* Y6SnSiC2 (space group Fm-3m, cubic): WC formation energy -0.64 eV per atom
* Y2CuAu (space group Fm-3m, cubic): DFT (r2SCAN) formation energy -0.59 eV per atom
* MgCdHg3S5 (space group R3m, rhombohedral): DFT-LDA formation energy -0.58 eV per atom
* LiAlSe2O8 (space group C2/m, monoclinic): DFT (PBEsol) formation energy -1.39 eV per atom
* Sc2InSe (space group R-3m, rhombohedral): BLYP (remark: doubtful: it includes the strain energy of another functional's geometry) formation energy -1.00 eV per atom
* Mg3CuAl3Ge2 (space group P-62m): DFT (r2SCAN) formation energy -0.19 eV per atom
* Zr6Ga2Al (space group P-62m, hexagonal): hybrid DFT (HSE06) (remark: doubtful: it includes the strain energy of another functional's geometry) formation energy -0.43 eV per atom
* MgGeP2 (space group I-42d, tetragonal): MS0 formation energy -0.41 eV per atom
* Be4Zn4S7Se (space group P3m1): DFT (r2SCAN) formation energy -1.03 eV per atom
* In3Al2P4Sb (space group R3m, rhombohedral): r2SCAN+SOC (remark: doubtful: it includes the strain energy of another functional's geometry) formation energy -0.38 eV per atom
* Zr2TiS3H3I3 (space group Cm, monoclinic): HSE06+D3(BJ) formation energy -1.27 eV per atom
* NiAgO2 (space group P2/m): DFT (r2SCAN) formation energy -0.71 eV per atom
* Pt5Ag (space group P4/mmm): DFT (PBEsol) formation energy 0.01 eV per atom
* CsSrCO3F (space group P-6m2, hexagonal): PBEsol+D3(BJ) formation energy -2.53 eV per atom
* SrYAgSe3 (space group Cmcm, orthorhombic): hybrid DFT (HSE06) formation energy -1.71 eV per atom
* TiNiCo4 (space group F-43m, cubic): DFT (PBEsol) formation energy -0.12 eV per atom